monoclinic HfO2 in P21/c, C on O's site, on the O site with 3 Hf neighbours at a mean 2.08 Å, net spin 0 μB at charge +4 and 1 μB at charge +3, in a metastable form at charge +3 / DD-r²SCAN (remark: it has rearranged away from the named sites; the host also self-traps holes; such barriers missed their lab check, and real ones can be far lower) / classical capture barrier from the configuration-coordinate curves (hole capture at charge +3) 0.47 eV / Marcus capture barrier (hole capture at charge +3) 0.62 eV
4H-silicon carbide, Ta at an interstitial site ($\mathrm{Ta_{i}}$), total spin moment of 1 μB in the +2 charge state and 0 μB in the +1 charge state / DD-r²SCAN (remark: from an extrapolated curve; such barriers missed their lab check, and real ones can be far lower) / classical capture barrier from the configuration-coordinate curves (electron capture at charge +2) 1.35 eV / classical capture barrier from the configuration-coordinate curves (hole capture at charge +1) 1.92 eV
beta-silicon nitride in P6$_3$/m, no. 176, Si on the N site neighboring a missing N atom ($\mathrm{Si_{N}}$–$\mathrm{v_{N}}$), N sites: CN = 3 to Si, d$_{avg}$ = 1.74 Å, and CN = 3 to Si, d$_{avg}$ = 1.74 Å, M = 0 μB (q = -2), 1 μB (q = -3) / r2SCAN meta-GGA (remark: such barriers missed their lab check, and real ones can be far lower) / classical capture barrier from the configuration-coordinate curves (electron capture at charge -2) 0.07 eV / Marcus capture barrier (electron capture at charge -2) 0.07 eV
low quartz (silica), Se dopant on an O site ($\mathrm{Se_{O}}$), total magnetization (μB): 1 for q = -1, 0 for q = -2, metastable minimum for q = -1 / HISS (remark: one charge is never the lowest (negative U); such barriers missed their lab check, and real ones can be far lower) / classical capture barrier from the configuration-coordinate curves (electron capture at charge -1) 0.71 eV / Marcus capture barrier (electron capture at charge -1) 0.73 eV
diamond cubic silicon, substitutional Ag dopant neighboring H at an interstitial site ($\mathrm{Ag_{Si}}$–$\mathrm{H_{i}}$), total spin moment of 2 μB in the 0 charge state and 1 μB in the -1 charge state / r2SCAN meta-GGA (remark: the spin is unsure; from an extrapolated curve; such barriers missed their lab check, and real ones can be far lower) / classical capture barrier from the configuration-coordinate curves (electron capture at charge 0) 0.13 eV / classical capture barrier from the configuration-coordinate curves (hole capture at charge -1) 0.39 eV